Calculated properties

When a free-standing (001) film of 6 cation layers cut from polar orthorhombic (Pca21) ZrO2 (polar axis c, with 1 NH3 taken up on each face per 27 Å² cell, faces named by its polarization as cut) is calculated with r2SCAN+rVV10 (remark: not checked against measurements; the film left that phase as it relaxed, and what it became depends on the search), the excess stress per surface in the direction of the 5.06 Å cell edge (positive values tensile) is -7.15 N/m, the surface excess stress per side of the slab, at right angles to the 5.06 Å cell axis (negative if compressive) is -5.80 N/m and the absolute off-diagonal in-plane component of the excess stress tensor per face, with one axis along the 5.06 Å cell edge is 0.26 N/m.